Calculated properties

r2SCAN+rVV10//rev-vdW-DF2 predicts that I adatom on Rh(111) with 1.9 MeCp per nm² preadsorbed (1.57 nm² cell) (remark: the same calculation in rev-vdW-DF2 missed its lab check on clean surfaces; the slab's lower magnetic state isn't used; the clean surface's cell may differ in width) has an adsorption energy penalty vs. the clean surface (positive = weaker binding) of 0.07 eV. optB88-vdW//rev-vdW-DF2 gives atomic H adsorbed on Al-terminated RuAl(100) precovered with 2.5 Me-amd per nm² (1.61 nm² cell, Me-amd: N,N'-dimethylacetamidinate) (remark: the same calculation in rev-vdW-DF2 missed its lab check on clean surfaces; the clean surface's cell may differ in width) an adsorption energy penalty vs. the clean surface (positive = weaker binding) of -0.20 eV.